Calculated properties

Q: What does DFT (r2SCAN) give for AlB2-type NbB2 in P6/mmm?
A: The mean Bader basin volume V<sub>Bader</sub> of Nb is 11.4 Å3 and the mean Bader basin volume V<sub>Bader</sub> of B is 8.2 Å3.

Task: estimate the r2SCAN+U result for Mo<sub>2</sub>O<sub>8</sub>S in P2<sub>1</sub>.
Answer: mean Bader basin volume V<sub>Bader</sub> of Mo 9.9 Å3, mean Bader basin volume V<sub>Bader</sub> of S 3.5 Å3 and mean Bader basin volume V<sub>Bader</sub> of O 15.5 Å3

Task: estimate the DFT (r2SCAN) result for Au<sub>3</sub>Ba<sub>6</sub>Br<sub>2</sub> in C2/m.
Answer: mean Bader basin volume V<sub>Bader</sub> of Ba 38.4 Å3, mean Bader basin volume V<sub>Bader</sub> of Au 48.4 Å3 and mean Bader basin volume V<sub>Bader</sub> of Br 44.7 Å3

Q: What does r2SCAN+rVV10 give for AgRa<sub>2</sub>Cl<sub>6</sub> in P2<sub>1</sub>/c?
A: The mean Bader basin volume V<sub>Bader</sub> of Ag is 16.8 Å3, the mean Bader basin volume V<sub>Bader</sub> of Ra is 29.7 Å3 and the mean Bader basin volume V<sub>Bader</sub> of Cl is 31.6 Å3.

Q: What does DFT (r2SCAN) give for In<sub>9</sub>Ag<sub>2</sub>Eu<sub>3</sub> in Immm?
A: The mean Bader basin volume V<sub>Bader</sub> of Eu is 22.3 Å3, the mean Bader basin volume V<sub>Bader</sub> of Ag is 23.3 Å3 and the mean Bader basin volume V<sub>Bader</sub> of In is 27.1 Å3.

Task: estimate the r2SCAN+rVV10 result for NpCuCsTe<sub>3</sub> in Cmcm.
Answer: mean Bader basin volume V<sub>Bader</sub> of Cs 38.3 Å3, mean Bader basin volume V<sub>Bader</sub> of Cu 16.5 Å3, mean Bader basin volume V<sub>Bader</sub> of Np 21.7 Å3 and mean Bader basin volume V<sub>Bader</sub> of Te 43.5 Å3

Q: What does DFT (r2SCAN) give for Sn<sub>4</sub>Pd<sub>2</sub>Sr<sub>3</sub> in C2/m?
A: The mean Bader basin volume V<sub>Bader</sub> of Sr is 19.5 Å3, the mean Bader basin volume V<sub>Bader</sub> of Pd is 28.9 Å3 and the mean Bader basin volume V<sub>Bader</sub> of Sn is 31.9 Å3.

Task: estimate the r2SCAN+rVV10 result for Ag3Te2S in Cmcm.
Answer: mean Bader basin volume V<sub>Bader</sub> of Ag 22.0 Å3, mean Bader basin volume V<sub>Bader</sub> of Te 34.4 Å3 and mean Bader basin volume V<sub>Bader</sub> of S 23.8 Å3

Q: What does DFT (r2SCAN) give for TcCs<sub>2</sub>OF<sub>5</sub> in I4mm?
A: The mean Bader basin volume V<sub>Bader</sub> of Cs is 35.4 Å3, the mean Bader basin volume V<sub>Bader</sub> of Tc is 9.6 Å3, the mean Bader basin volume V<sub>Bader</sub> of O is 17.3 Å3 and the mean Bader basin volume V<sub>Bader</sub> of F is 16.3 Å3.

Q: What does DFT (r2SCAN) give for Pd14PtIn in Amm2?
A: The mean Bader basin volume V<sub>Bader</sub> of Pd is 15.2 Å3, the mean Bader basin volume V<sub>Bader</sub> of Pt is 17.5 Å3 and the mean Bader basin volume V<sub>Bader</sub> of In is 13.6 Å3.

Task: estimate the r2SCAN+rVV10 result for Ca<sub>4</sub>Sb<sub>3</sub> in I-43d.
Answer: mean Bader basin volume V<sub>Bader</sub> of Ca 15.3 Å3 and mean Bader basin volume V<sub>Bader</sub> of Sb 49.4 Å3

Task: estimate the DFT (r2SCAN) result for half-Heusler BiNiLu in F-43m.
Answer: mean Bader basin volume V<sub>Bader</sub> of Lu 15.6 Å3, mean Bader basin volume V<sub>Bader</sub> of Ni 17.5 Å3 and mean Bader basin volume V<sub>Bader</sub> of Bi 31.0 Å3